First-principles data

* low-density amorphous structure of InGaZnO4 at 5.24 grams per cubic centimetre, O atom (bonded to 2 In and 1 Ga at 1.84 to 2.12 Å), sample 1, generated by quenching, no defect introduced: r2SCAN (remark: such values missed their lab check; a learned potential made the glass) ¹⁷O C_Q 4.47 MHz, quadrupolar asymmetry 0.11